Computed values

Formula, Case, Functional, Heat of adsorption [kJ/mol], Barrier through the crystal [RT], Log10 of the Henry constant in mmol/(g bar)
CAN-type SiO2 at 355 K and 3 bar, Xe alone, the DFT code (rVV10), 38.7, 0.101, 1.88